Relaxed structures from a DFT study of N on C's site at the C core of the Frank partial of vacancy type in SiC (P63mc)

They can include metastable forms and reference structures, such as a clean host or a free molecule. Learned potentials proposed many of the starting structures, and made any amorphous part.

The defect in the dipole's cell (C359NSi360, charge +1), relaxed in r2SCAN:
720
Lattice="15.9459 -19.0004 0.0069 16.0182 19.0004 0.1043 0 0 12.3107" pbc="T T T"
C 15.936 -9.074 0.032
Si 19.474 -8.436 0.049
C 21.253 -8.999 0.051
C 14.198 -6.488 0.052
C 19.482 -6.548 0.073
Si 15.985 -5.931 0.07
Si 21.237 -5.867 0.075
C 16.034 -4.06 0.106
C 21.255 -4.001 0.095
C 10.709 -3.699 0.073
Si 17.799 -3.439 0.111
Si 12.554 -3.341 0.107
C 8.984 2.866 0.117
Si 21.249 3.991 0.147
C 10.687 5.604 0.115
Si 7.113 5.746 0.063
C 16.01 5.93 0.123
C 21.275 5.853 0.107
Si 12.46 6.377 0.118
Si 17.771 6.572 0.116
C 7.126 7.65 0.063
C 12.468 8.252 0.096
C 17.768 8.465 0.091
Si 10.66 8.681 0.086
Si 15.991 9.079 0.091
C 10.663 10.561 0.064
C 17.876 -1.566 0.151
C 12.695 -1.513 0.192
Si 10.992 -0.878 0.231
Si 16.139 -0.936 0.162
Si 21.361 -0.914 0.152
C 16.127 0.929 0.195
Si 14.395 1.55 0.208
Si 19.541 1.551 0.223
C 14.294 3.408 0.162
C 19.492 3.422 0.157
Si 10.744 3.754 0.154
Si 16.035 4.057 0.153
C 11.055 0.91 0.297
C 21.277 0.916 0.305
Si 9.269 1.06 0.325
Si 6.333 0.252 1.211
C 25.257 0.461 1.346
C 7.997 -3.313 1.407
C 2.63 -2.898 1.444
Si 4.455 -2.307 1.417
C 4.498 -0.355 1.351
Si 0.785 0.326 1.425
C 16.78 -16.752 1.469
C 18.615 -14.2 1.519
C 13.231 -14.036 1.5
Si 15.028 -13.487 1.513
Si 20.401 -13.517 1.546
C 15.041 -11.569 1.543
C 9.73 -11.096 1.519
Si 13.285 -10.822 1.537
C 7.945 -8.383 1.501
Si 11.515 -8.147 1.539
C 6.166 -5.67 1.476
Si 7.971 -5.23 1.462
Si 24.229 -1.104 1.539
C 30.892 -0.305 1.537
Si 27.184 0.532 1.479
C 6.343 2.287 1.474
Si 2.657 2.881 1.468
C 20.4 -11.59 1.573
Si 18.606 -10.996 1.561
C 18.599 -9.097 1.581
C 13.266 -8.929 1.555
C 23.925 -8.751 1.6
Si 16.83 -8.458 1.578
Si 22.118 -8.307 1.596
C 16.846 -6.568 1.605
C 22.119 -6.44 1.611
C 11.521 -6.262 1.558
Si 18.612 -5.938 1.615
Si 13.343 -5.835 1.593
Si 23.866 -5.712 1.601
C 18.649 -4.065 1.644
C 13.401 -3.984 1.64
C 23.845 -3.892 1.598
Si 20.399 -3.405 1.643
Si 9.81 -3.022 1.614
Si 25.498 -2.977 1.592
C 29.11 -2.933 1.566
C 27.364 2.522 1.562
Si 29.184 3.028 1.575
Si 8.024 3.31 1.629
Si 23.877 3.802 1.578
C 8.026 5.211 1.615
C 23.932 5.649 1.589
Si 25.753 6.005 1.601
Si 9.775 6.097 1.645
Si 20.415 6.51 1.644
C 9.796 7.977 1.627
Si 7.981 8.373 1.604
C 15.123 8.422 1.634
C 20.417 8.393 1.622
Si 23.994 8.725 1.609
Si 13.329 8.941 1.631
Si 18.655 9.078 1.626
C 13.319 10.84 1.607
C 18.642 10.978 1.607
Si 11.51 11.297 1.601
Si 22.202 11.415 1.602
Si 16.857 11.634 1.604
C 11.496 13.212 1.589
C 16.842 13.557 1.583
Si 13.217 14.088 1.58
Si 18.638 14.174 1.576
Si 14.97 16.756 1.554
Si 15.189 -3.42 1.651
C 15.282 -1.555 1.699
C 20.493 -1.545 1.684
Si 13.561 -0.917 1.726
Si 18.736 -0.938 1.695
Si 16.962 1.562 1.733
C 11.68 3.316 1.704
C 16.896 3.438 1.696
C 22.092 3.361 1.691
Si 13.415 3.99 1.697
Si 18.643 4.056 1.691
C 13.371 5.839 1.662
C 18.64 5.932 1.658
Si 15.127 6.537 1.658
C 9.963 -1.173 1.828
C 13.569 0.924 1.759
C 18.697 0.927 1.752
Si 11.837 1.507 1.813
Si 22.168 1.515 1.882
N 8.807 -0.063 2.036
C 7.291 -0.545 2.599
Si 24.478 1.276 2.833
Si 7.191 -2.526 2.909
Si 3.559 0.311 2.921
C 14.038 -16.691 3.004
Si 15.869 -16.096 3.013
C 15.911 -14.172 3.047
Si 12.38 -13.296 3.044
Si 8.848 -7.85 3.041
C 8.835 -5.946 3.019
Si 5.315 -4.948 3.008
C 5.353 -2.99 2.968
C 1.718 -0.323 2.954
C 28.058 -0.269 3.04
C 3.582 2.239 2.999
Si 5.393 2.912 3.026
Si 17.709 -13.554 3.062
C 17.716 -11.637 3.093
C 12.383 -11.382 3.071
Si 15.941 -10.969 3.087
Si 21.263 -10.886 3.12
Si 10.636 -10.568 3.061
C 15.936 -9.074 3.109
C 21.253 -8.999 3.129
C 10.6 -8.675 3.071
Si 14.179 -8.367 3.102
Si 19.474 -8.436 3.127
Si 24.798 -8.043 3.14
C 14.198 -6.488 3.129
C 24.8 -6.172 3.138
Si 15.985 -5.931 3.147
Si 10.664 -5.574 3.096
Si 26.521 -5.269 3.134
C 10.711 -3.702 3.145
Si 22.993 -3.317 3.136
C 26.494 -3.339 3.128
Si 28.158 -2.333 3.1
C 23.157 -1.421 3.111
Si 29.957 0.357 3.073
C 24.697 3.095 3.095
Si 26.542 3.327 3.112
C 5.381 4.869 3.078
C 26.6 5.25 3.136
Si 7.114 5.745 3.141
Si 23.074 6.331 3.139
C 7.127 7.649 3.14
C 23.076 8.207 3.146
C 10.663 10.56 3.142
C 21.304 10.85 3.144
C 15.974 10.982 3.147
Si 14.174 11.552 3.142
Si 19.538 11.588 3.141
C 14.148 13.494 3.122
C 19.531 13.512 3.119
Si 15.928 14.189 3.118
C 15.904 16.119 3.096
Si 17.726 16.752 3.085
C 19.482 -6.548 3.15
Si 21.237 -5.867 3.153
C 16.033 -4.06 3.184
C 21.255 -4.001 3.173
Si 17.799 -3.439 3.189
Si 12.556 -3.343 3.183
C 17.876 -1.566 3.229
Si 16.139 -0.936 3.241
Si 21.361 -0.914 3.229
C 8.974 2.831 3.181
C 14.294 3.408 3.24
C 19.492 3.422 3.235
Si 10.733 3.741 3.228
Si 21.249 3.991 3.225
Si 16.035 4.057 3.231
C 10.684 5.597 3.191
C 16.01 5.929 3.201
C 21.275 5.853 3.184
Si 12.458 6.373 3.196
Si 17.771 6.572 3.193
C 12.467 8.25 3.174
C 17.768 8.464 3.169
Si 10.66 8.68 3.163
Si 21.321 8.957 3.156
Si 15.991 9.079 3.169
C 12.701 -1.516 3.265
Si 11.004 -0.883 3.346
C 16.126 0.929 3.272
Si 14.394 1.55 3.287
Si 19.542 1.551 3.301
C 11.022 0.905 3.365
C 21.277 0.916 3.383
Si 9.213 1.002 3.476
Si 6.339 0.262 4.329
C 4.493 -0.35 4.425
C 25.257 0.461 4.424
C 16.779 -16.752 4.546
Si 7.971 -5.229 4.542
C 8.003 -3.318 4.487
C 2.63 -2.897 4.521
Si 4.456 -2.302 4.498
Si 0.784 0.326 4.503
Si 2.657 2.881 4.547
C 18.615 -14.2 4.597
C 13.231 -14.036 4.578
Si 15.029 -13.487 4.59
Si 20.401 -13.518 4.624
C 15.041 -11.569 4.62
C 9.73 -11.095 4.596
Si 18.606 -10.996 4.639
Si 13.285 -10.822 4.614
C 13.266 -8.929 4.633
C 7.945 -8.383 4.579
Si 11.515 -8.147 4.617
C 11.521 -6.262 4.635
C 6.166 -5.671 4.555
C 29.11 -2.933 4.644
Si 24.229 -1.104 4.617
C 30.891 -0.305 4.614
Si 27.184 0.532 4.556
C 6.341 2.285 4.558
C 27.364 2.522 4.64
Si 14.97 16.755 4.632
C 20.4 -11.591 4.65
C 18.599 -9.098 4.659
C 23.925 -8.751 4.677
Si 16.83 -8.458 4.655
Si 22.119 -8.308 4.673
C 16.846 -6.568 4.683
C 22.119 -6.44 4.688
Si 18.612 -5.938 4.693
Si 13.343 -5.834 4.671
Si 23.866 -5.712 4.678
C 18.648 -4.065 4.722
C 13.4 -3.984 4.718
C 23.845 -3.892 4.676
Si 15.187 -3.42 4.729
Si 20.399 -3.405 4.721
Si 9.822 -3.021 4.695
Si 25.498 -2.977 4.67
Si 29.184 3.028 4.652
Si 8.031 3.301 4.706
Si 23.877 3.802 4.655
C 8.03 5.207 4.689
C 23.932 5.649 4.666
C 13.369 5.837 4.739
C 18.64 5.932 4.736
Si 25.753 6.005 4.679
Si 9.777 6.095 4.722
Si 15.125 6.536 4.736
Si 20.415 6.51 4.721
C 9.797 7.976 4.704
Si 7.982 8.372 4.681
C 15.122 8.421 4.712
C 20.417 8.393 4.699
Si 23.994 8.725 4.686
Si 13.329 8.941 4.708
Si 18.655 9.078 4.703
C 13.319 10.84 4.685
C 18.642 10.978 4.684
Si 11.51 11.297 4.679
Si 22.202 11.415 4.68
Si 16.858 11.634 4.681
C 11.496 13.212 4.666
C 16.842 13.558 4.66
Si 13.217 14.088 4.658
Si 18.638 14.175 4.654
C 15.281 -1.555 4.777
C 20.493 -1.545 4.762
Si 13.559 -0.918 4.807
Si 18.735 -0.938 4.773
C 13.56 0.923 4.83
C 18.697 0.927 4.83
Si 16.961 1.562 4.81
C 11.674 3.314 4.778
C 16.895 3.438 4.774
C 22.092 3.361 4.768
Si 13.41 3.988 4.773
Si 18.642 4.056 4.769
C 9.956 -1.189 4.893
Si 11.821 1.501 4.886
Si 22.168 1.515 4.96
C 8.765 -0.082 5.099
C 7.291 -0.56 5.676
Si 24.478 1.276 5.91
C 5.347 -2.999 6.045
Si 7.179 -2.513 5.98
C 1.716 -0.323 6.032
Si 3.558 0.311 6
C 14.038 -16.691 6.082
Si 15.869 -16.096 6.091
C 15.911 -14.172 6.124
Si 17.709 -13.554 6.14
Si 12.38 -13.296 6.122
C 12.383 -11.382 6.149
Si 10.637 -10.568 6.138
C 10.601 -8.674 6.149
Si 8.848 -7.849 6.119
C 8.834 -5.947 6.098
Si 5.312 -4.948 6.086
C 28.058 -0.269 6.118
C 3.581 2.24 6.078
Si 5.394 2.913 6.107
C 17.716 -11.637 6.171
Si 15.941 -10.969 6.165
Si 21.264 -10.887 6.198
C 15.936 -9.074 6.187
C 21.253 -9 6.207
Si 14.179 -8.367 6.18
Si 19.474 -8.436 6.204
Si 24.798 -8.043 6.218
C 14.197 -6.488 6.207
C 19.482 -6.548 6.228
C 24.8 -6.172 6.216
Si 15.985 -5.931 6.225
Si 21.237 -5.867 6.23
Si 10.664 -5.575 6.176
Si 26.521 -5.269 6.212
C 10.712 -3.709 6.227
Si 22.993 -3.317 6.214
C 26.494 -3.339 6.206
Si 28.157 -2.334 6.178
C 23.157 -1.421 6.188
Si 29.957 0.357 6.15
C 24.697 3.095 6.173
Si 26.542 3.327 6.189
C 5.381 4.869 6.155
C 26.6 5.25 6.213
Si 7.116 5.742 6.217
Si 23.074 6.331 6.217
C 7.127 7.648 6.216
C 23.076 8.207 6.224
C 17.768 8.464 6.246
Si 10.66 8.68 6.241
Si 21.321 8.957 6.234
Si 15.991 9.078 6.246
C 10.663 10.56 6.219
C 21.304 10.849 6.221
C 15.974 10.982 6.224
Si 14.174 11.552 6.219
Si 19.537 11.587 6.219
C 14.147 13.494 6.2
C 19.529 13.509 6.197
Si 15.928 14.188 6.195
C 15.903 16.118 6.173
Si 17.725 16.752 6.162
C 16.033 -4.06 6.262
C 21.255 -4.001 6.251
Si 17.798 -3.439 6.267
Si 12.554 -3.34 6.262
C 17.875 -1.565 6.307
C 12.695 -1.514 6.345
Si 16.137 -0.936 6.319
Si 21.361 -0.914 6.307
C 16.123 0.929 6.348
C 8.984 2.857 6.267
C 14.291 3.407 6.316
C 19.492 3.422 6.312
Si 10.732 3.744 6.307
Si 21.249 3.991 6.303
Si 16.033 4.056 6.308
C 10.687 5.6 6.269
C 16.009 5.929 6.278
C 21.275 5.853 6.262
Si 12.458 6.374 6.274
Si 17.77 6.572 6.271
C 12.468 8.251 6.251
Si 10.987 -0.878 6.404
C 11.037 0.911 6.449
Si 14.389 1.549 6.362
Si 19.541 1.551 6.379
C 21.277 0.916 6.46
Si 9.218 1.02 6.543
Si 6.345 0.24 7.387
C 4.49 -0.354 7.502
C 25.257 0.461 7.502
C 16.779 -16.752 7.624
C 6.165 -5.672 7.632
Si 7.969 -5.225 7.618
C 7.999 -3.315 7.562
C 2.627 -2.9 7.599
Si 4.454 -2.305 7.574
Si 0.784 0.325 7.581
Si 27.184 0.532 7.634
C 6.345 2.285 7.634
Si 2.657 2.881 7.625
C 18.615 -14.2 7.674
C 13.231 -14.036 7.656
Si 15.029 -13.487 7.668
Si 20.402 -13.517 7.702
C 15.041 -11.569 7.698
C 20.401 -11.59 7.728
C 9.73 -11.095 7.674
Si 18.606 -10.996 7.717
Si 13.285 -10.822 7.692
C 18.599 -9.097 7.737
C 13.266 -8.929 7.711
Si 16.83 -8.458 7.733
C 7.945 -8.383 7.657
Si 11.515 -8.147 7.695
C 11.521 -6.264 7.714
Si 13.342 -5.834 7.749
Si 25.498 -2.977 7.747
C 29.11 -2.933 7.721
Si 24.229 -1.104 7.695
C 30.891 -0.305 7.692
C 27.364 2.522 7.718
Si 29.184 3.028 7.73
Si 23.877 3.802 7.733
C 23.932 5.649 7.744
C 11.496 13.212 7.744
C 16.841 13.557 7.738
Si 13.217 14.088 7.735
Si 18.637 14.174 7.731
Si 14.97 16.755 7.709
C 23.925 -8.751 7.755
Si 22.119 -8.308 7.751
C 16.846 -6.568 7.761
C 22.119 -6.44 7.766
Si 18.612 -5.938 7.77
Si 23.866 -5.712 7.756
C 18.648 -4.065 7.799
C 13.4 -3.984 7.797
C 23.846 -3.892 7.753
Si 15.187 -3.42 7.807
Si 20.399 -3.405 7.798
Si 9.818 -3.015 7.769
C 20.493 -1.544 7.84
Si 8.034 3.307 7.781
C 22.092 3.361 7.846
Si 18.642 4.056 7.846
C 8.028 5.213 7.77
C 13.371 5.839 7.817
C 18.64 5.932 7.813
Si 25.753 6.005 7.757
Si 9.777 6.096 7.799
Si 15.126 6.536 7.813
Si 20.414 6.51 7.799
C 9.797 7.977 7.782
Si 7.982 8.372 7.759
C 15.123 8.422 7.789
C 20.417 8.393 7.777
Si 23.994 8.725 7.764
Si 13.329 8.941 7.786
Si 18.654 9.078 7.781
C 13.319 10.84 7.762
C 18.641 10.977 7.761
Si 11.51 11.297 7.756
Si 22.202 11.416 7.758
Si 16.857 11.634 7.759
C 15.28 -1.555 7.855
Si 13.556 -0.918 7.882
Si 18.735 -0.938 7.85
C 13.567 0.924 7.911
C 18.696 0.927 7.907
Si 16.96 1.562 7.887
C 11.677 3.317 7.858
C 16.895 3.438 7.851
Si 13.411 3.989 7.85
C 9.951 -1.183 7.967
Si 11.829 1.504 7.96
Si 22.168 1.515 8.038
C 8.766 -0.073 8.195
C 7.284 -0.557 8.766
Si 24.478 1.276 8.988
C 5.345 -3.001 9.123
Si 7.177 -2.511 9.054
C 1.717 -0.324 9.11
Si 3.56 0.308 9.074
C 14.038 -16.691 9.16
Si 15.869 -16.096 9.169
C 15.911 -14.172 9.202
Si 17.709 -13.554 9.217
Si 12.38 -13.296 9.199
C 17.716 -11.637 9.248
C 12.382 -11.382 9.226
Si 15.941 -10.969 9.243
Si 10.636 -10.567 9.216
C 10.6 -8.674 9.227
Si 8.847 -7.848 9.196
C 8.833 -5.946 9.175
Si 5.311 -4.948 9.162
C 28.058 -0.269 9.195
Si 29.957 0.357 9.228
C 3.583 2.238 9.155
Si 5.396 2.911 9.18
C 5.381 4.87 9.233
Si 17.725 16.751 9.239
Si 21.263 -10.886 9.276
C 15.936 -9.074 9.265
C 21.253 -8.999 9.284
Si 14.179 -8.366 9.257
Si 19.474 -8.436 9.282
Si 24.798 -8.043 9.295
C 14.197 -6.488 9.285
C 19.482 -6.548 9.306
C 24.8 -6.172 9.294
Si 15.985 -5.931 9.303
Si 21.237 -5.867 9.308
Si 10.662 -5.573 9.252
Si 26.521 -5.269 9.289
C 16.033 -4.06 9.34
C 21.255 -4.001 9.328
C 10.71 -3.706 9.304
Si 17.798 -3.439 9.345
Si 12.552 -3.339 9.339
Si 22.993 -3.317 9.292
C 26.494 -3.339 9.283
Si 28.158 -2.334 9.255
C 23.157 -1.421 9.266
C 8.987 2.863 9.347
C 24.697 3.095 9.25
Si 26.542 3.327 9.267
C 26.6 5.25 9.291
C 10.688 5.602 9.347
Si 7.115 5.746 9.295
C 21.275 5.853 9.34
Si 23.074 6.331 9.295
Si 17.771 6.572 9.349
C 7.127 7.65 9.296
C 23.076 8.207 9.302
C 12.468 8.252 9.329
C 17.768 8.464 9.324
Si 10.66 8.68 9.318
Si 21.32 8.957 9.312
Si 15.991 9.079 9.324
C 10.663 10.56 9.297
C 21.303 10.849 9.299
C 15.974 10.982 9.302
Si 14.174 11.552 9.297
Si 19.537 11.587 9.297
C 14.147 13.494 9.278
C 19.528 13.508 9.275
Si 15.927 14.188 9.273
C 15.903 16.118 9.251
C 17.876 -1.566 9.385
C 12.693 -1.512 9.423
Si 16.137 -0.936 9.396
Si 21.361 -0.914 9.385
C 16.126 0.929 9.427
Si 14.393 1.55 9.438
C 14.293 3.408 9.395
C 19.492 3.422 9.39
Si 10.734 3.748 9.383
Si 21.249 3.991 9.38
Si 16.034 4.057 9.386
C 16.01 5.929 9.356
Si 12.459 6.375 9.351
Si 10.985 -0.875 9.473
C 11.043 0.914 9.528
C 21.277 0.916 9.538
Si 19.541 1.551 9.456
Si 9.227 1.029 9.614
Si 6.348 0.238 10.457
C 7.997 -3.312 10.641
Si 4.453 -2.306 10.649
C 4.492 -0.355 10.579
C 25.257 0.461 10.579
C 16.78 -16.752 10.702
C 13.231 -14.036 10.733
Si 15.028 -13.487 10.745
C 7.945 -8.383 10.735
C 6.165 -5.671 10.709
Si 7.969 -5.224 10.695
C 2.627 -2.9 10.677
Si 0.785 0.325 10.658
Si 27.184 0.532 10.712
C 6.345 2.286 10.71
Si 2.657 2.88 10.701
C 18.615 -14.2 10.752
Si 20.401 -13.517 10.778
C 15.041 -11.569 10.776
C 20.4 -11.59 10.806
C 9.73 -11.096 10.752
Si 18.606 -10.996 10.794
Si 13.285 -10.821 10.769
C 18.598 -9.097 10.814
C 13.265 -8.928 10.789
C 23.925 -8.751 10.833
Si 16.83 -8.458 10.811
Si 22.118 -8.307 10.828
Si 11.514 -8.146 10.773
C 16.846 -6.568 10.838
C 22.119 -6.439 10.844
C 11.52 -6.261 10.792
Si 18.612 -5.938 10.848
Si 13.342 -5.834 10.826
Si 23.866 -5.712 10.833
C 23.845 -3.892 10.831
Si 9.816 -3.015 10.844
Si 25.498 -2.977 10.825
C 29.11 -2.933 10.799
Si 24.229 -1.104 10.772
C 30.892 -0.305 10.77
C 27.364 2.522 10.795
Si 29.184 3.028 10.808
Si 23.877 3.802 10.811
C 8.027 5.214 10.849
C 23.932 5.649 10.822
Si 25.753 6.005 10.834
Si 7.982 8.373 10.837
Si 23.993 8.725 10.842
C 13.319 10.84 10.84
C 18.641 10.978 10.839
Si 11.51 11.297 10.834
Si 22.202 11.416 10.835
Si 16.857 11.634 10.837
C 11.496 13.212 10.822
C 16.841 13.557 10.816
Si 13.217 14.088 10.813
Si 18.637 14.174 10.809
Si 14.97 16.755 10.787
C 18.649 -4.065 10.877
C 13.4 -3.983 10.874
Si 15.187 -3.42 10.884
Si 20.399 -3.405 10.876
C 15.28 -1.555 10.933
C 20.493 -1.545 10.917
Si 18.735 -0.938 10.928
Si 8.027 3.31 10.851
C 11.679 3.318 10.938
C 16.895 3.438 10.929
C 22.092 3.361 10.924
Si 13.414 3.991 10.929
Si 18.642 4.056 10.924
C 13.371 5.84 10.895
C 18.64 5.932 10.891
Si 9.777 6.097 10.876
Si 15.127 6.537 10.891
Si 20.415 6.51 10.877
C 9.797 7.978 10.86
C 15.123 8.422 10.867
C 20.417 8.393 10.855
Si 13.33 8.942 10.863
Si 18.655 9.078 10.858
C 9.949 -1.181 11.046
Si 13.557 -0.918 10.957
C 13.571 0.924 10.99
C 18.697 0.927 10.985
Si 11.84 1.508 11.031
Si 16.961 1.562 10.965
Si 22.168 1.515 11.115
C 8.766 -0.077 11.288
C 7.28 -0.547 11.855
Si 7.175 -2.511 12.133
Si 3.562 0.309 12.149
Si 24.478 1.276 12.066
C 14.038 -16.691 12.237
Si 15.869 -16.096 12.246
Si 5.311 -4.949 12.239
C 5.345 -3 12.2
C 1.72 -0.323 12.189
C 3.583 2.238 12.232
C 15.911 -14.172 12.28
Si 17.709 -13.554 12.294
Si 12.38 -13.296 12.277
C 17.716 -11.637 12.326
C 12.382 -11.382 12.304
Si 15.941 -10.969 12.32
Si 10.636 -10.568 12.294
C 10.6 -8.674 12.305
Si 14.179 -8.367 12.335
Si 8.847 -7.849 12.273
C 8.834 -5.945 12.252
Si 10.662 -5.572 12.331
Si 28.158 -2.333 12.333
C 23.157 -1.421 12.344
C 28.058 -0.269 12.273
Si 29.957 0.357 12.306
Si 5.394 2.914 12.254
C 24.697 3.095 12.328
Si 26.542 3.327 12.345
C 5.38 4.87 12.311
C 15.904 16.118 12.329
Si 17.726 16.751 12.317
Si 21.263 -10.886 12.353
Si 24.798 -8.042 12.373
C 24.8 -6.172 12.371
Si 26.521 -5.269 12.367
Si 22.993 -3.317 12.369
C 26.494 -3.339 12.361
C 26.6 5.25 12.369
Si 23.074 6.331 12.372
C 23.076 8.207 12.379
Si 21.321 8.957 12.389
C 21.304 10.85 12.377
C 15.974 10.982 12.38
Si 14.174 11.552 12.375
Si 19.537 11.587 12.374
C 14.147 13.494 12.355
C 19.528 13.509 12.352
Si 15.928 14.188 12.351
